Simulation summary

crystal; space group; theory; remark; energy of mixing from V2Al3 and V2Zn3 in the C2/m structure [meV/atom]
V2Al2Zn; P-1, no. 2; PET-OMat-S (machine-learned potential); doubtful: the cell and its end members may not have kept one structure; 17.92